First-principles data

GFN1-xTB (tight binding) run on Co3NiSi4 [R3], -2% biaxial strain in the (11-20) plane finished: strain energy per atom = 6.832 meV per atom, average in-plane stress (tensile positive) = -4.755 GPa